Calculated properties

Formula & Symmetry & Theory & Formation energy [eV/atom] \\
\hline
Sc10Sb3As5Te2 & Amm2 & r2SCAN meta-GGA & -1.38 \\